With PBE0-D3(BJ)//ωB97X-D3(BJ), we obtain for the gas-phase reaction Si(CH3)3(N(CH3)2) + SiCl(OSiH3)3 → SiCl(CH3)3 + Si(OSiH3)3(N(CH3)2) (second reactant: a molecular model of a chloride; surface modeled: silica) (remark: not checked against measurements; part of the path wasn't followed, so the barrier may be higher) an activation enthalpy at 298 K (from separated reactants, singlet path) of 90.6 kJ/mol. With r2SCAN-D4//ωB97X-D3(BJ), we obtain for the gas-phase reaction WF6 + cyclo[OSiH2OSiH2OSiH2] → W(OSiH2OSiH2OSiH2F)F5 (second reactant: a molecular model of a siloxane ring of three Si; surface modeled: silica) (remark: not checked against measurements; part of the path wasn't followed, so the barrier may be higher) an activation enthalpy at 298 K (from separated reactants, singlet path) of 68.3 kJ/mol. With ωB97M-V//ωB97X-D3(BJ), we obtain for the gas-phase protolysis Ir(CH2CHCH2)(CO)3 + CH3OH → Ir(CH3O)(CO)3 + CH3CHCH2 (remark: this method missed its lab check on activation energies) an activation enthalpy at 298 K (from separated reactants, singlet path) of 83.3 kJ/mol. Calculations on the gas-phase reaction AlMe2(OEt) → AlMe2(OH) + C2H4 with ωB97M(2)//PBE0-D3(BJ) (remark: not checked against measurements) yield an activation enthalpy at 298 K (one step) of 268.8 kJ/mol. With ωB97M-V//ωB97X-D3(BJ), we obtain for the gas-phase addition of CH3OH to MoO2Cl2 to form MoO(CH3O)(OH)Cl2 (remark: not checked against measurements) an activation enthalpy at 298 K (from separated reactants, singlet path) of 66.1 kJ/mol. With r2SCAN-D4//ωB97X-D3(BJ), we obtain for the gas-phase oxidative addition Ir(C2H4)(acac) + NH3 → IrH(C2H4)(acac)(NH2) (acac: acetylacetonate) (remark: the same calculation in ωB97M-V missed its lab check on activation energies) an activation enthalpy at 298 K (from separated reactants, singlet path) of -78.3 kJ/mol. With ωB97M-V//PBE0-D3(BJ) in PySCF, we obtain for the gas-phase reaction Sb(NMe2)3 → SbH(NMe2)2 + MeN=CH2 (remark: not checked against measurements) an activation enthalpy at 298 K (one step) of 252.0 kJ/mol. With CCSD(T)//PBE0-D3(BJ), we obtain for the gas-phase reaction Zn(OMe)2 → ZnH(OMe) + HCHO (remark: not checked against measurements) an activation enthalpy at 298 K (one step) of 154.4 kJ/mol.